Calculated properties

MgSO4 in I41/amd, (110) surface, 11.6 Å film; PBEsol; ionization potential (IP): 7.97 eV
(0001) In₃Rh₂ surface in P3̄m1, no. 164, 16.4 Å film; LDA; electron work function: 4.56 eV